Simulation summary

We ran HSE06+SOC on CB electrons in Bi1 Ga1 S3 (Ama2) and found that its thermopower at 900 K for a doping level of 1e+18 cm⁻³ is -602 uV/K, its thermopower at 900 K for a doping level of 1e+19 cm⁻³ is -406 uV/K, its thermopower at 900 K for a doping level of 1e+20 cm⁻³ is -227 uV/K and its thermopower at 900 K for a doping level of 1e+21 cm⁻³ is -100 uV/K. We ran r2SCAN+SOC on p-type carriers in Au1 K3 Se2 (R-3c) (remark: The holes are so heavy that they may hop rather than move in bands, which the calculation assumes) and found that its thermopower at 900 K for a doping level of 1e+18 cm⁻³ is 800 uV/K, its thermopower at 900 K for a doping level of 1e+19 cm⁻³ is 602 uV/K, its thermopower at 900 K for a doping level of 1e+20 cm⁻³ is 403 uV/K and its thermopower at 900 K for a doping level of 1e+21 cm⁻³ is 202 uV/K. We ran r2SCAN+SOC on p-type carriers in Ag2 Ba1 S2 (P-3m1) and found that its thermopower at 900 K for a doping level of 1e+18 cm⁻³ is 772 uV/K, its thermopower at 900 K for a doping level of 1e+19 cm⁻³ is 576 uV/K, its thermopower at 900 K for a doping level of 1e+20 cm⁻³ is 380 uV/K and its thermopower at 900 K for a doping level of 1e+21 cm⁻³ is 200 uV/K. We ran HSE06+SOC on p-type carriers in Ag1 Bi1 S4 Zr1 (Imma) and found that its thermopower at 900 K for a doping level of 1e+18 cm⁻³ is 659 uV/K, its thermopower at 900 K for a doping level of 1e+19 cm⁻³ is 462 uV/K, its thermopower at 900 K for a doping level of 1e+20 cm⁻³ is 268 uV/K and its thermopower at 900 K for a doping level of 1e+21 cm⁻³ is 92 uV/K. When CB electrons in Na1 P1 Zn1 (P4/nmm) is calculated with r2SCAN+SOC, the thermopower at 900 K for a doping level of 1e+18 cm⁻³ is -547 uV/K, the thermopower at 900 K for a doping level of 1e+19 cm⁻³ is -354 uV/K and the thermopower at 900 K for a doping level of 1e+20 cm⁻³ is -167 uV/K. When CB electrons in Bi1 Ca1 Se4 Y1 (P2/m) is calculated with HSE06+SOC, the thermopower at 900 K for a doping level of 1e+18 cm⁻³ is -620 uV/K, the thermopower at 900 K for a doping level of 1e+19 cm⁻³ is -422 uV/K, the thermopower at 900 K for a doping level of 1e+20 cm⁻³ is -229 uV/K and the thermopower at 900 K for a doping level of 1e+21 cm⁻³ is -81 uV/K. We ran HSE06+SOC on p-type carriers in O5 Ta1 V1 (Pnma) and found that its thermopower at 900 K for a doping level of 1e+18 cm⁻³ is 778 uV/K, its thermopower at 900 K for a doping level of 1e+19 cm⁻³ is 580 uV/K, its thermopower at 900 K for a doping level of 1e+20 cm⁻³ is 382 uV/K and its thermopower at 900 K for a doping level of 1e+21 cm⁻³ is 184 uV/K. We ran HSE06+SOC on electrons in CuAlBr4 (P-42c) and found that its thermopower at 900 K for a doping level of 1e+18 cm⁻³ is -495 uV/K, its thermopower at 900 K for a doping level of 1e+19 cm⁻³ is -299 uV/K and its thermopower at 900 K for a doping level of 1e+20 cm⁻³ is -127 uV/K.